Calculated properties

According to r²SCAN+rVV10 on rev-vdW-DF2 geometries, an ordered monolayer of the alcohol C10H5F17O (R-OH → RO* + H*, R = 1H,1H,2H,2H-perfluorodecyl, H* on a surface anion) on clean rutile GeO2 (110) surface (2.8 molecules/nm², 1 per cell) (remark: not checked against measurements; sensitive to the slab's thickness) has a ΔE_rxn per molecule (vs uncoated surface + gas, negative if favourable) of -2.46 eV.
According to DFT (LDA), RP Ba5Zr4O13 (SG C2/c, stress = 0, ideal RP axes a ≤ b) (remark: the same calculation in PBEsol on the r2SCAN+rVV10 structure missed its lab check; its symmetry isn't settled) has a high-frequency dielectric constant along a of 4.79, a b-axis optical permittivity of 4.79 and an optical-frequency dielectric constant for E ∥ c of 4.80.